## silicon, S_Si-V_Si, charge -1, spin 1/2, about Cs symmetry, nucleus: Si with 4 Si at 2.36 Å, 4.09 Å from the atom with the most spin, mean of 2 alike
r2SCAN on HSE06 geometries results
remark: sensitive to the k-mesh
spin density integrated over the atom's Voronoi cell: 0.017 electrons

## SiO2(101) surface (α-cristobalite) bearing 4.9 OH/nm² as single silanols, reaction O-SiH3* + O3 → O-SiH2(OOOH)* (oxidant's insertion; following O-H* + SiH3(NiPr2) → O-SiH3* + HNiPr2; the grafted Si is bonded to one O of the surface), slab model with a 1.63 nm² lateral cell
transition-state theory on r2SCAN+rVV10 results
remark: not checked against measurements; one determinant describes ozone poorly
base-10 logarithm of the rate constant (s⁻¹) at 300 °C, with the adsorbed state as the initial state: 10.2
base-10 logarithm of the rate constant (s⁻¹) at 400 °C, with the adsorbed state as the initial state: 10.5

## clean RuAl(110) surface, C atom (bonded to 3 H and N) of intact adsorbed HNEtMe, adsorbed at a surface density of 1.00 × 10¹⁴ per cm²
r2SCAN+rVV10 results
shortest C–H bond length: 1.09 angstrom
maximum C–H bond length: 1.10 angstrom
internuclear distance of the carbon-nitrogen bond: 1.48 angstrom
vertical offset Δz from the highest non-H atom of the pre-adsorption surface: 3.0 angstrom

## bulk crystalline LaF3 (space group P-3c1), etch reaction LaF3(s) + 2 Hhfac(g) → LaF(hfac)2(g) + 2 HF(g)
RPBE//r2SCAN+rVV10 results
remark: only r2SCAN+rVV10 has a lab check's verdict
overall energy of reaction per atom etched: 1.89 eV

## gas-phase reaction HfCpCl3 + SiH3NHSiH3 → Hf(N(SiH3)2)Cl3 + CpH, second reactant: a molecular model of an imide bridge; surface modeled: silicon nitride
ωB97X-D3(BJ) results
reacting Hf-C bond length in reactant 1: 2.47 angstrom
Mayer's bond order for the reacting hafnium-carbon bond in the first-listed reactant: 1.82
net charge on the Hf atom in reactant 1 by Hirshfeld partitioning: 0.56 e
length of the reacting H–N bond in the second reactant: 1.01 angstrom
Mayer bond index for the H-N bond that reacts in the second reactant: 0.91

## gas-phase reaction Cu(iPrCp)2 → Cu(iPrCp) + iPrCp
r2SCAN-D4//PBE0-D3(BJ) results
remark: not checked against measurements; the functionals disagree widely
ΔH_diss(298 K) of the bond: 252.1 kJ mol⁻¹

## dissociative electron attachment to gas-phase CF2Cl2 yielding CF2Cl⁻ + Cl
PBE0-D3(BJ)//ωB97X-D3(BJ) results
remark: not checked against measurements
thermodynamic threshold energy at 0 K: 1.57 eV

## monoclinic hafnia (space group P21/c, no. 14), La_Hf-V_O, charge -2, spin 1/2, on the O site with 3 Hf at a mean 2.08 Å, about C1 symmetry, nucleus: O with 4 Hf at 2.14 to 2.23 Å, 2.2 Å from the atom with the most spin
r2SCAN on HSE06 geometries results
remark: in a test radical the isotropic part was over 25% off the all-electron value
¹⁷O Fermi contact term: -6.30 MHz
uniaxial hyperfine constant b of the oxygen-17 nucleus (A∥ = a + 2b): -4.12 MHz